[r2SCAN meta-GGA] CrFe4B2Si (I4/mcm), at 10 GPa: net magnetic moment = 1.03 μB per atom
[WC] Co5Cu (P-62m, no. 189), uniaxially strained by +1.2% along [1-100]: net magnetic moment = 1.33 μB per atom
[PBE+U] Ag3MnI6O18 (P-1, no. 2): net magnetic moment = 0.14 μB per atom
[RPBE] FeCoPd (P3m1, no. 156), uniaxially strained by +2% along [0001]: net magnetic moment = 1.59 μB per atom
[DFT-LDA] ZrTiV2O8 (C222, no. 21), uniaxially strained by -1.5% along [100]: net magnetic moment = 0.16 μB per atom
[HSE06 hybrid DFT] CrOI, ultrathin sheet (remark: not the ground state): net magnetic moment = 1.00 μB per atom
[DFT (PBEsol)] LaMnMg2 (P4/mmm, no. 123): net magnetic moment = 0.90 μB per atom
[optB88-vdW] Mn6AuGaC2 (P4/mmm, no. 123), (100) in-plane biaxial strain of +1%: net magnetic moment = 1.43 μB per atom
[LDA (VWN)] WCo (Pm-3m, no. 221), in the TaCo lattice: net magnetic moment = 0.00 μB per atom
[RPBE] calcium manganate (I4/mcm, no. 140): net magnetic moment = 0.00 μB per atom
[PBEsol+U] MnFeBr4, ultrathin sheet: net magnetic moment = 1.50 μB per atom
[revTPSS] HfVO4 (I-4m2, no. 119), I-4m2 starting geometry: net magnetic moment = 0.17 μB per atom
[r2SCAN meta-GGA] Mn3Ru3In2C2 (P-4m2, no. 115): net magnetic moment = 0.90 μB per atom
[r2SCAN+rVV10] orthorhombic perovskite lanthanum chromium oxide, AFM stacking of FM (010) layers: net magnetic moment = 0.00 μB per atom
[DFT (PBEsol)] MnO2 (Pnnm), +1% uniaxial strain along [001]: net magnetic moment = 0.00 μB per atom
[PBE+D3(BJ)] VSnS3Se (P3m1, no. 156): net magnetic moment = 0.17 μB per atom